zinc-blende boron phosphide (space group F-43m), Sb substituting for B (Sb<sub>B</sub>), charge state q = 0 / DFT-HSE06 (remark: rough, as its electronic state depends on the k-points) / distance from Sb to P (the 4 nearest P) 2.38 Å / stretching force constant between Sb and P (the 4 nearest P) 13.1 eV/Å²
zinc-blende InP (space group F-43m), Sb on In's site, charge +1, 1 unpaired electron / DFT-r2SCAN / distance from Sb to P (the nearest P) 2.62 Å / stretching force constant between Sb and P (the nearest P) 4.5 eV/Å² / distance from Sb to P (the 2nd to 4th nearest P) 2.63 Å / stretching force constant between Sb and P (the 2nd to 4th nearest P) 3.9 eV/Å²